{"formula": "SrCaGe2Se4", "sg": "#10", "case": "-1.2% equibiaxial strain in (001)", "xc": "GGA-PBEsol", "total (electronic + ionic) dielectric constant": 48.6}
{"formula": "SrBa3S4", "sg": "#65", "xc": "GGA-PBEsol", "K0 [GPa]": 48}
{"formula": "BiSb3S4Te2", "sg": "#8", "xc": "optPBE-vdW", "average volume per atom [A^3/atom]": 28.8}
{"formula": "defect chalcopyrite CdAl2Te4", "xc": "WC", "remark": "doubtful: it includes the strain energy of another functional's geometry", "formation energy from the elements [eV/atom]": -0.42}
{"formula": "ZnRhIn2", "sg": "#123", "xc": "optB86b-vdW", "D(E) averaged from about 0.2 eV below to about 0.2 eV above EF [states/eV per atom]": 0.355, "mean Fermi velocity ⟨vF⟩ [10⁵ m/s]": 6.724}
{"formula": "PbRuTeO6", "sg": "#149", "xc": "HSE06 hybrid DFT", "formation energy from the elements [eV/atom]": -1.07}
{"formula": "BaZrO3", "sg": "I4/mcm", "expt.": "BaZrO3 (perovskite, Pm-3m): static permittivity = 43 (298 K)", "xc": "GGA-PBEsol", "total (electronic + ionic) dielectric constant": 55.7}
{"formula": "Ba3Si5", "sg": "#189", "case": "at the lattice parameters of Sr3Si5", "xc": "mBEEF", "D(E) averaged from about 0.2 eV below to about 0.2 eV above EF [states/eV per atom]": 0.314}
{"formula": "In2CoNiSb2", "sg": "#160", "case": "-1% equibiaxial strain in (10-10)", "xc": "HSE06 hybrid DFT", "theoretical bandgap [eV]": 0.00}
{"formula": "Cr2N", "sg": "#194", "xc": "PET-MAD-S 1.6 (machine-learned potential)", "lowest ω_opt(Γ) (< 0 if imaginary) [1/cm]": 134.0}
{"formula": "LaYCdZn", "sg": "#99", "xc": "N12", "average volume per atom [A^3/atom]": 25.7}
{"formula": "Ta2Ti2CN3", "sg": "Pm", "case": "on the lattice of Ta2W2CN3", "xc": "r2SCAN meta-GGA", "D(E) averaged from about 0.2 eV below to about 0.2 eV above EF [states/eV per atom]": 0.319, "spin polarization ratio near the Fermi energy [%]": 12.30, "largest local spin magnetic moment μ_spin [Bohr magnetons]": 0.587}
{"formula": "Bi2O2Se", "sg": "#139", "case": "uniaxially strained by -1% along [100]", "xc": "r²SCAN+D3(BJ)", "total energy per atom referenced to zero strain [meV per atom]": 0.762, "tension-positive uniaxial stress [GPa]": -1.326}
{"formula": "Ba4SbP", "sg": "#63", "xc": "GGA-PBEsol", "average volume per atom [A^3/atom]": 37.4}
{"formula": "ZnCdAl2Ga2O8", "sg": "#12", "xc": "r2SCAN meta-GGA", "remark": "doubtful", "hole effective mass mh* harmonically averaged over directions [m₀]": 1.510}
{"formula": "WVO4", "sg": "#44", "xc": "GGA-PBEsol", "remark": "without LO-TO splitting", "highest-frequency Γ mode without LO–TO splitting [1/cm]": 774}